Computed values

β-O$_{2}$Pt in Pnnm, orthorhombic / r²SCAN / average volume per atom 11 Å³/atom
Al$_{2}$IrRh in Fm$\bar{3}$m, cubic / r²SCAN / average volume per atom 13 Å³/atom
SSeSn$_{2}$Te$_{2}$ in P3m1, trigonal / rVV10 / B$_{0}$ 27 GPa
Al$_{2}$CaGaPt in I4mm, tetragonal / HSE06 / near-Fermi-level density of states (DOS, window half-width ≈ 0.2 eV) 0.344 states/eV per atom
Fe$_{2}$Hf$_{3}$Ni in P4/mmm, tetragonal, ε_[100] = +1%, uniaxial / HSE06 (remark: without LO-TO splitting) / highest Γ-point phonon frequency 248 cm-1
LaAuGa6 in P4/mmm / PET-OMAD-S (machine-learned potential) / B$_{0}$ 73 GPa
AsNbSi$_{3}$Ta in Cm, monoclinic / r²SCAN (remark: without LO-TO splitting) / highest Γ-point phonon frequency 389 cm-1
AgMo$_{4}$TaW$_{2}$ in P4/mmm, tetragonal / HSE06 (remark: doubtful: it includes the strain energy of another functional's geometry) / E$_{form}$ 0.3 eV atom⁻¹
ClCs2F3KRb in Pm / PBEsol / electron band mass 0.46 m0
CuHfNi$_{2}$ in I4/mmm, tetragonal / HSE06 / lowest zone-centre optic mode frequency (negative when imaginary) 130.3 cm-1
AlAs$_{4}$Ga$_{2}$In in Amm2, orthorhombic, ε_[100] = -1%, uniaxial / HSE06 / theoretical band gap 1.1 eV
MoAlN2 in I41/amd / PET-OMat-S (machine-learned potential) / lowest zone-centre optic mode frequency (negative when imaginary) 69.44 cm-1
AlC$_{2}$Ta$_{2}$Zr in P6$_{3}$/mmc, hexagonal / r²SCAN / near-Fermi-level density of states (DOS, window half-width ≈ 0.4 eV) 0.261 states/eV per atom
CuSr in R$\bar{3}$m, rhombohedral / HSE06 / near-Fermi-level density of states (DOS, window half-width ≈ 0.2 eV) 0.466 states/eV per atom / average Fermi velocity 6.090 10⁵ m/s
HfAgZn in P4/nmm / revTPSS / average volume per atom 17 Å³/atom
Cs$_{3}$I$_{5}$In$_{2}$ in C2/m, monoclinic / rev-vdW-DF2 (remark: doubtful: it includes the strain energy of another functional's geometry) / E$_{form}$ -1.3 eV atom⁻¹
Hf$_{2}$S$_{4}$Se$_{4}$TiZr in P1, triclinic / r2SCAN+D3(BJ) (remark: doubtful: the cell and its end members may not have kept one structure) / alloy formation enthalpy from the Cm parent compounds HfZrS$_{2}$Se$_{2}$ and HfTiS$_{2}$Se$_{2}$ 5.008 meV/atom
AlLu$_{3}$N in Pm$\bar{3}$m, cubic / PBEsol / isotropic Poisson ratio (VRH) 0.196 / longitudinal acoustic velocity (polycrystalline average) 4.681 km s⁻¹ / transverse acoustic velocity v$_{T}$ in polycrystalline form 2.879 km s⁻¹ / Debye temperature Θ$_{D}$ from the average sound velocity 352.9 K
C$_{2}$H$_{3}$AgClN in P2$_{1}$/m, monoclinic / PET-OMat-S+D3(BJ) (machine-learned potential) (remark: without LO-TO splitting) / highest Γ-point phonon frequency 3048 cm-1
MgZnO2 in P4/mmm, at 10 GPa / LDA / average volume per atom 9 Å³/atom
CdSeTeZn in Cc, monoclinic / PBEsol / lowest zone-centre optic mode frequency (negative when imaginary) 44.45 cm-1
Nb$_{2}$TaW$_{5}$ in I4/mmm, tetragonal / PBEsol / theoretical band gap 0.0 eV
Ge$_{3}$S$_{6}$Se$_{2}$Si in P1, triclinic / r2SCAN+D3(BJ) / average volume per atom 26 Å³/atom
MgNOSc in P4/mmm, tetragonal, at 12 gigapascals / r2SCANh / theoretical smallest valence-to-conduction band gap at the same k-point 1.874 eV